First-principles data

r²SCAN gives Ni3Ag3Ga2 (Pmmm) (on the lattice of Ni3Cu3Ga2) a B_0 of 340 GPa.
HSE12s gives CeIrAl4Sn2 (#123) (remark: doubtful: the average over energy may be far from the value at the Fermi level itself, and can even change the other way) an average DOS within approximately ±0.2 eV of the Fermi level of 0.335 states/eV per atom.
r²SCAN predicts that PdCu4Ag (#216) (lattice parameters set to PdCu4In values) has a mean nearest-neighbor separation of 2.570 Å and a ⟨d_NN⟩ (Ag site, 16-fold coordination) of 2.883 Å.
SevenNet-0 (machine-learned potential) gives Ag2MgGeS2Se2 (#42) an E_form of -0.49 eV per atom.
r²SCAN gives RbKMoCl4Br2 (#5) a V/N of 29.5 Å³ per atom.
PBEsol predicts that Hf5Au (C2/m) (remark: without LO-TO splitting) has a maximum zone-center phonon frequency (no LO-TO splitting) of 149 cm-1.
SevenNet-l3i5 (machine-learned potential) gives Hf2InTe4 (#10) (uniaxial strain ∥ [010]: +2%) a strain energy of 1.547 meV atom⁻¹ and a uniaxial stress σ (positive in tension) of 0.712 GPa.
PET-MAD-S 1.6+D3(BJ) (machine-learned potential) predicts that InGeTe3 (#148) (-3% (0001) biaxial strain) has a V/N of 29.9 Å³ per atom.
HSEsol gives Co6Ga2Al (#12) a calculated E_gap of 0.00 eV.
WC gives Cu2Al (#139) an average DOS within approximately ±0.2 eV of the Fermi level of 0.235 states/eV per atom and a mean Fermi velocity ⟨v_F⟩ of 10.41 10⁵ m/s.
PBEsol gives Ti2MnPt2CuIn2 (#115) an average DOS within approximately ±0.2 eV of the Fermi level of 0.789 states/eV per atom, a spin polarization around the Fermi energy of -16.21 %, a G_Hill of 30.50 GPa, an aggregate Young's modulus Y (VRH) of 84.41 GPa, an elastic stiffness constant C11 of 202.4 GPa and an elastic stiffness constant C12 of 41.01 GPa.
HSE06+D3 predicts that decane (#2) (at 1 GPa) (remark: doubtful) has a reciprocal of the direction-averaged inverse hole effective mass of 2.274 m₀.